Relaxed structures from a DFT study of these cases:
- cleavage on the (01-12) plane of AlN (P63mc); wurtzite structure
- the (01-12) surface of AlN (P63mc); wurtzite structure

They can include metastable forms, forms that only their symmetry keeps from distorting, and reference structures, such as a clean host or a free molecule. Many lattices were held, and may come from another functional. Learned potentials proposed many of the starting structures, and made any amorphous part.

A slab (40 Al and 40 N atoms), relaxed in r2SCAN with the first 22 atoms held:
80
Lattice="6.2097 0 0 3.1049 7.3263 0 0 0 31.4" pbc="T T F"
Al 3.105 2.429 13.554
Al 6.21 2.429 13.554
N 1.552 1.371 13.731
N 4.657 1.371 13.731
Al 3.105 5.434 14.163
Al 6.21 5.434 14.163
N 3.105 3.718 14.948
N 6.21 3.718 14.948
Al 1.552 0.455 15.38
Al 4.657 0.455 15.38
N 3.105 6.723 15.557
N 6.21 6.723 15.557
Al 1.552 3.46 15.989
Al 4.657 3.46 15.989
N 1.552 1.745 16.774
N 4.657 1.745 16.774
Al 3.105 5.808 17.206
Al 6.21 5.808 17.206
N 4.657 4.75 17.383
N 7.762 4.75 17.383
Al 3.105 1.487 17.815
Al 6.21 1.487 17.815
N 4.657 1.951 6.473
N 1.552 2.192 6.526
Al 3.163 2.922 6.551
Al 6.151 2.922 6.551
N 3.261 4.383 7.671
N 6.053 4.383 7.671
Al 4.657 5.898 7.782
Al 4.657 0.775 7.926
Al 1.552 1.167 8.074
N 3.257 7.242 8.227
N 6.057 7.242 8.227
Al 7.762 4.171 8.576
Al 4.657 3.745 8.778
N 4.657 2.078 9.485
N 1.552 2.422 9.48
Al 3.09 6.396 9.924
Al 6.223 6.396 9.924
N 4.657 5.283 9.995
N 7.761 5.358 10.059
Al 3.083 2.02 10.518
Al 6.231 2.02 10.518
N 3.085 0.321 11.316
N 6.229 0.321 11.316
Al 4.657 4.398 11.726
Al 7.762 4.393 11.701
N 3.112 3.339 11.881
N 6.202 3.339 11.881
Al 1.552 0.075 12.37
Al 4.657 0.077 12.352
N 4.657 5.679 13.104
N 7.762 5.679 13.101
N 3.105 7.091 18.594
N 6.21 7.101 18.601
Al 4.669 3.852 19.052
Al 7.751 3.852 19.052
N 3.105 2.792 19.187
N 6.21 2.784 19.169
Al 4.654 6.827 19.664
Al 7.767 6.827 19.664
N 4.693 5.113 20.443
N 7.729 5.113 20.444
Al 3.106 1.823 20.8
Al 6.211 1.871 20.79
N 1.534 0.838 21.019
N 4.677 0.838 21.019
Al 3.106 4.844 21.478
Al 6.211 4.951 21.616
N 3.106 3.109 22.222
N 6.211 3.162 22.271
Al 4.512 7.13 22.689
Al 7.91 7.13 22.689
N 3.106 6.066 22.754
N 6.211 6.311 22.943
Al 1.556 2.553 23.067
Al 4.655 2.553 23.067
N 1.546 1.099 24.052
N 4.667 1.099 24.052
Al 3.106 0.355 24.334
